thermally driven ALD of Ru on Ru(10-11) with ruthenium 2,4-pentanedionate, Ru(C5H7O2)3, followed by H2O, doses: 10 Pa for 2 s then 100 Pa for 10 s, with 5 s purges, acac: acetylacetonate
functional: a mean-field microkinetic model on rev-vdW-DF2 (worse than guessing on published processes)
remark: this model missed its lab check; the precursor already loosens a ligand as it lands; the model has no sink for the precursor's carbon, so any that stays limits growth; no growth of Ru, with solid C favoured; that may be false, as this functional puts deposition too far uphill
net Ru deposition per ALD cycle at 100 °C: 0.00 atoms/nm²
net Ru deposition per ALD cycle at 200 °C: 0.10 atoms/nm²